{"formula": "an isolated pair of neutral In and W atoms", "case": "lowest electronic state found, relative to the separate atoms", "xc": "scalar-relativistic r²SCAN", "remark": "not checked against measurements", "interaction energy (0.4 Å apart) [eV]": 8047.4, "interaction energy (0.45 Å apart) [eV]": 5550.2, "interaction energy (0.5 Å apart) [eV]": 3939.1, "interaction energy (0.6 Å apart) [eV]": 2140.2, "interaction energy (0.7 Å apart) [eV]": 1225.6, "interaction energy (0.8 Å apart) [eV]": 718.4}
{"formula": "two-atom system of uncharged Mn and Co in free space", "case": "state: lowest found, energy reference: free atoms", "xc": "scalar-relativistic PBE0", "remark": "not checked against measurements", "interaction energy (1.2 Å apart) [eV]": 20.48, "interaction energy (1.3 Å apart) [eV]": 12.85, "interaction energy (1.4 Å apart) [eV]": 7.857, "interaction energy (1.5 Å apart) [eV]": 4.937, "interaction energy (1.6 Å apart) [eV]": 3.261, "interaction energy (1.8 Å apart) [eV]": 0.909}
{"formula": "an isolated pair of neutral Cr and Mo atoms", "case": "lowest electronic state found, relative to the separate atoms", "xc": "scalar-relativistic Hartree-Fock", "remark": "not checked against measurements", "interaction energy (2 Å apart) [eV]": 2.549}
{"formula": "two-atom system of uncharged P and Ge in free space", "case": "state: lowest found, energy reference: free atoms", "xc": "scalar-relativistic PBE0", "remark": "not checked against measurements", "interaction energy (0.2 Å apart) [eV]": 9088.3, "interaction energy (0.25 Å apart) [eV]": 5674.6, "interaction energy (0.3 Å apart) [eV]": 3678.5, "interaction energy (0.35 Å apart) [eV]": 2478.7, "interaction energy (0.4 Å apart) [eV]": 1740.8, "interaction energy (0.45 Å apart) [eV]": 1269.3}
{"formula": "an isolated pair of neutral Rh and Xe atoms", "case": "lowest electronic state found, relative to the separate atoms", "xc": "scalar-relativistic ωB97M-V", "remark": "not checked against measurements", "interaction energy (2.4 Å apart) [eV]": -0.413, "interaction energy (2.6 Å apart) [eV]": -0.571}
{"formula": "two-atom system of uncharged Ne and Zn in free space", "case": "state: lowest found, energy reference: free atoms", "xc": "scalar-relativistic ωB97M-V", "remark": "not checked against measurements", "interaction energy (2.8 Å apart) [eV]": 0.073, "interaction energy (3 Å apart) [eV]": 0.032}
{"formula": "an isolated pair of neutral Rh and In atoms", "case": "lowest electronic state found, relative to the separate atoms", "xc": "scalar-relativistic PBE0", "remark": "not checked against measurements", "interaction energy (1.4 Å apart) [eV]": 42.49, "interaction energy (1.5 Å apart) [eV]": 26.62, "interaction energy (1.6 Å apart) [eV]": 16.15, "interaction energy (1.8 Å apart) [eV]": 4.880, "interaction energy (2 Å apart) [eV]": 0.286, "interaction energy (2.2 Å apart) [eV]": -1.560}
{"formula": "two-atom system of uncharged O and As in free space", "case": "state: lowest found, energy reference: free atoms", "xc": "scalar-relativistic PBE0", "remark": "not checked against measurements", "interaction energy (1 Å apart) [eV]": 33.30, "interaction energy (1.1 Å apart) [eV]": 15.79, "interaction energy (1.2 Å apart) [eV]": 5.633, "interaction energy (1.3 Å apart) [eV]": -0.037, "interaction energy (1.4 Å apart) [eV]": -3.001}
{"formula": "two-atom system of uncharged Be and Xe in free space", "case": "state: lowest found, energy reference: free atoms", "xc": "scalar-relativistic CCSD(T)", "remark": "not checked against measurements; less sure, as one determinant describes the pair poorly", "interaction energy (0.5 Å apart) [eV]": 513.3}
{"formula": "two-atom system of uncharged B and Ta in free space", "case": "state: lowest found, energy reference: free atoms", "xc": "scalar-relativistic PBE0", "remark": "not checked against measurements; lacks spin-orbit coupling, which matters here", "interaction energy (1.3 Å apart) [eV]": 6.975, "interaction energy (1.4 Å apart) [eV]": 2.862, "interaction energy (1.5 Å apart) [eV]": 0.385, "interaction energy (1.6 Å apart) [eV]": -1.298, "interaction energy (1.8 Å apart) [eV]": -2.681}
{"formula": "an isolated pair of neutral Ne and Cd atoms", "case": "lowest electronic state found, relative to the separate atoms", "xc": "scalar-relativistic CCSD(T)", "remark": "not checked against measurements", "interaction energy (1.8 Å apart) [eV]": 3.076, "interaction energy (2 Å apart) [eV]": 1.550, "interaction energy (2.2 Å apart) [eV]": 0.820, "interaction energy (2.4 Å apart) [eV]": 0.444, "interaction energy (2.6 Å apart) [eV]": 0.240, "interaction energy (2.8 Å apart) [eV]": 0.128}
{"formula": "two-atom system of uncharged Ti and Sr in free space", "case": "state: lowest found, energy reference: free atoms", "xc": "scalar-relativistic LDA", "remark": "not checked against measurements", "interaction energy (0.25 Å apart) [eV]": 8837.7, "interaction energy (0.3 Å apart) [eV]": 5816.3, "interaction energy (0.35 Å apart) [eV]": 4023.9, "interaction energy (0.4 Å apart) [eV]": 2757.0, "interaction energy (0.45 Å apart) [eV]": 1952.8, "interaction energy (0.5 Å apart) [eV]": 1431.4}